Calculated properties

Q: What does r²SCAN give for tetragonal Nb4C3 (I4/mmm, #139) (at the lattice parameters of W4C3)?
A: The mean distance to the nearest neighbour is 2.092 Å and the mean distance from the Nb site to its first shell of neighbours is 2.139 Å.

Q: What does r²SCAN give for rhombohedral Pb3MgSe2Te2 (R3m, #160) ((10-10) biaxial strain, ε_∥ = +2%, ε_⊥ = 0)?
A: The mean distance to the nearest neighbour is 3.024 Å, the shortest distance from Se to its first shell of neighbours is 2.788 Å and the longest distance from Se to its first shell of neighbours is 3.303 Å.

Q: What does r²SCAN give for tetragonal CuGaZn (P4/nmm, #129) (at the lattice parameters of CuGaAl)?
A: The mean distance to the nearest neighbour is 2.480 Å and the mean distance from the Zn site to its 4 nearest neighbours is 2.495 Å.

Q: What does r²SCAN give for V4CN3 (P2/m) (on the lattice of Nb4CN3)?
A: The mean distance to the nearest neighbour is 2.185 Å and the mean distance from the V site to its 6 nearest neighbours is 2.216 Å.

Q: What does r²SCAN give for tetragonal Cd9Li (P4/mmm, #123) (at the lattice parameters of Ag9Li)?
A: The mean distance to the nearest neighbour is 2.808 Å and the mean distance from the Cd site to its 12 nearest neighbours is 2.908 Å.

Q: What does r²SCAN give for AgF3 (R-3c) (on the lattice of CuF3)?
A: The mean distance to the nearest neighbour is 2.019 Å and the mean distance from the Ag site to its 6 nearest neighbours is 2.019 Å.

Task: estimate the r²SCAN result for tetragonal CdSn3S4 (P4/mmm, #123) (at the lattice parameters of CdSn3Se4).
Answer: mean distance to the nearest neighbour 2.785 Å and mean distance from the S site to its 6 nearest neighbours 2.972 Å

Task: estimate the r²SCAN result for rhombohedral GeSi7 (R3, #146) (at the lattice parameters of SnSi7).
Answer: mean distance to the nearest neighbour 2.345 Å and mean distance from the Ge site to its 5 nearest neighbours 2.659 Å

Task: estimate the r²SCAN result for cubic TaAl (P213, #198) (at the lattice parameters of TaSi).
Answer: mean distance to the nearest neighbour 2.628 Å and mean distance from the Al site to its 13 nearest neighbours 2.879 Å

Q: What does r²SCAN give for tetragonal VNO (I41md, #109) (at the lattice parameters of NbNO)?
A: The mean distance to the nearest neighbour is 1.812 Å and the mean distance from the V site to its 5 nearest neighbours is 1.983 Å.

Q: What does r²SCAN give for orthorhombic zirconium germanate (Pmn21, #31) (at the lattice parameters of TiGeO4)?
A: The mean distance to the nearest neighbour is 1.887 Å and the mean distance from the Zr site to its 6 nearest neighbours is 2.016 Å.

Task: estimate the r²SCAN result for orthorhombic PdAuAgIn (Pmmm, #47) (at the lattice parameters of PdAuCuIn).
Answer: mean distance to the nearest neighbour 2.766 Å and mean distance from the Ag site to its 12 nearest neighbours 2.832 Å